According to DFT-PBEsol, Va(Ge) (q = 0) (next to 3 Ge and 1 Si) in SiGe in P2_1/m (in-plane biaxial strain of +2%, (001) orientation (pseudocubic {110}), 64-atom simulation cell, Ge-rich growth conditions) (remark: doubtful) has a formation energy of 3.04 eV.

According to DFT-r2SCAN, Zn(Mg) (q = 0) in MgZn2Se3 in P3m1 (24-atom host supercell, chemical potentials taken from the elemental phases) has a formation energy of 1.20 eV.

According to DFT-PBEsol, Va(Sn) (q = 0) (site 2 of 2) in Sn3GeO8 in Immm (24-atom host supercell, chemical potentials taken from the elemental phases) has a formation energy of 11.98 eV.

According to PET-OMAD-S (machine-learned potential), N(i) (q = 0) in 2H-TaS2 (24-atom supercell, S-rich conditions) (remark: doubtful: it includes the strain energy of another functional's geometry) has a formation energy of 1.49 eV.